Calculated properties

## Ni at the Cu Σ3 (111)[1-10] symmetric tilt GB (fcc), most stable site, solute coverage of 1 atom per 0.66 nm²
DFT-r2SCAN results
minimum Ni-Cu distance from the solute: 2.51 Å
net Bader charge of the Ni solute: -0.08 e
Voronoi volume V_V of solute Ni: 11.3 Å^3